Calculated properties

crystal; case; theory; remark; core-level Hf 4f7/2 binding energy (from the vacuum level of the adsorbate-free surface, calibrated to one measured line) [eV]
hydroxylated monoclinic HfO2(-111), with 2.3 terminal OH and 2.3 bridging OH per nm²; "surface Hf atom (bonded to 6 O, and to I of the adsorbate; 1.8 Å below the adsorbate-free surface's top heavy atom; one of 2 alike) beside reacted SiI4 (split into I3Si (on Hf and O) and I (on Hf)), coverage 0.76 per nm²"; PBEsol ΔSCF on r2SCAN+rVV10 geometries; "its lab check passed, but had no case like this; its calibration, in a metal, may not carry over; other products may be lower; less sure for a transition metal in a compound"; 20.95